Calculated properties

| Crystal | Method | Hirshfeld charge on the Rh in the first product [e] | O-H distance (new bond in the second product) [Å] | O-H Mayer bond order (new bond in the second product) | Hirshfeld charge on the O in the second product [e] |
|---|---|---|---|---|---|
| gas-phase abstraction reaction of RhH(PF3)4 with OH to give Rh(PF3)4 and H2O | ωB97X-D3(BJ) | -0.02 | 0.96 | 1.00 | -0.33 |